First-principles data

Compound	Case	Theory	Result
transition state of the gas-phase reaction Ru(C2H5)Cp(CO)2 + cyclo[NHSiH2NHSiH2] → Ru(cyclo[NSiH2NHSiH2])Cp(CO)2 + C2H6	singlet path; second reactant: a molecular model of a silazane ring of two Si; surface modeled: silicon nitride	ωB97X-D3(BJ)	imaginary frequency ν‡ (absolute value) 1269 cm-1; ruthenium–hydrogen interatomic distance for the additional bond joining the reactants 1.79 angstrom; Mayer bond order for the additional inter-reactant Ru-H bond 0.25; sum of Hirshfeld atomic charges Σq over the fragment from reactant 1 0.19 e
activated complex of the bimolecular gas-phase abstraction in which MoOCl3 and CH3 react to form MoOCl2 and CH3Cl	triplet PES	ωB97X-D3(BJ)	imaginary frequency ν‡ (absolute value) 485 cm-1; molybdenum–carbon interatomic distance for the additional bond joining the reactants 3.92 angstrom; Mayer bond order for the additional inter-reactant Mo-C bond 0.16; sum of Hirshfeld atomic charges Σq over the fragment from reactant 1 -0.10 e; net unpaired spin population on the atoms from the first reactant 1.36
activated complex through which MoO2F2 and AlH(CH3)2 exchange ligands in the gas phase to form MoH(O)2F and Al(CH3)2F	singlet channel, step 2 out of 2	ωB97X-D3(BJ)	imaginary frequency ν‡ (absolute value) 115 cm-1; sum of Hirshfeld atomic charges Σq over the fragment from reactant 1 -0.21 e
TS for gas-phase activation of SiH2Cl2 by Ru(CH2CHCH2)2 via oxidative addition to form RuH(CH2CHCH2)2(SiHCl2)	singlet channel, step 2 out of 2	ωB97X-D3(BJ)	imaginary frequency ν‡ (absolute value) 65 cm-1; ruthenium–chlorine interatomic distance for the additional bond joining the reactants 3.01 angstrom; Mayer bond order for the additional inter-reactant Ru-Cl bond 0.18; carbon–silicon interatomic distance for the additional bond joining the reactants 2.77 angstrom; Mayer bond order for the additional inter-reactant C-Si bond 0.15; sum of Hirshfeld atomic charges Σq over the fragment from reactant 1 0.19 e
transition state for conversion of ZrF4 and N2H4 into Zr(NH2NH)F3 and HF by homogeneous vapor-phase protonolysis	along the singlet reaction coordinate	ωB97X-D3(BJ)	imaginary frequency ν‡ (absolute value) 50 cm-1; sum of Hirshfeld atomic charges Σq over the fragment from reactant 1 -0.20 e
TS for gas-phase activation of SiH2Cl2 by CuI via oxidative addition to form Cu(SiH2Cl)ClI	triplet PES	ωB97X-D3(BJ)	imaginary frequency ν‡ (absolute value) 72 cm-1; copper–chlorine interatomic distance for the additional bond joining the reactants 2.47 angstrom; Mayer bond order for the additional inter-reactant Cu-Cl bond 0.32; sum of Hirshfeld atomic charges Σq over the fragment from reactant 1 0.25 e; net unpaired spin population on the atoms from the first reactant 0.97
transition state of the gas-phase oxidative addition Rh(hfac)(CO)2 + SiH4 → RhH(SiH3)(hfac)(CO)2	singlet path; hfac: hexafluoroacetylacetonate	ωB97X-D3(BJ)	imaginary frequency ν‡ (absolute value) 111 cm-1; sum of Hirshfeld atomic charges Σq over the fragment from reactant 1 0.00 e
the transition state of the gas-phase silylation WOCl4 + SiHCl3 → WO(SiCl3)Cl3 + HCl	singlet path	ωB97X-D3(BJ)	imaginary frequency ν‡ (absolute value) 801 cm-1; tungsten–hydrogen interatomic distance for the additional bond joining the reactants 1.99 angstrom; Mayer bond order for the additional inter-reactant W-H bond 0.18; sum of Hirshfeld atomic charges Σq over the fragment from reactant 1 -0.04 e